Within harmonic transition-state theory on r2SCAN+rVV10//rev-vdW-DF2, the reaction HF* + O* → OH* + F* on Mo(111) (remark: the same calculation in rev-vdW-DF2 missed its lab check on barriers) is found to have a log10 of the forward rate constant in s⁻¹ (200 °C, per site at unit coverages) of 10.2, a log10 of the forward rate constant in s⁻¹ (300 °C, per site at unit coverages) of 10.7 and a log10 of the forward rate constant in s⁻¹ (400 °C, per site at unit coverages) of 11.0.
Within harmonic transition-state theory on optB88-vdW//rev-vdW-DF2, CCHCHCHC(C)CHC* → CCHC(C)CHCHCC* + H* on Ru(0001) precovered with 2.0 CN/nm² (1.02 nm² cell) (remark: the same calculation in rev-vdW-DF2 missed its lab check on clean surfaces' barriers) is found to have a log10 of the forward rate constant in s⁻¹ (200 °C) of -1.6, a log10 of the forward rate constant in s⁻¹ (300 °C) of 1.1, a log10 of the forward rate constant in s⁻¹ (400 °C) of 3.0 and a log10 of the backward rate constant in s⁻¹ (300 °C, per site at unit coverages) of 4.1.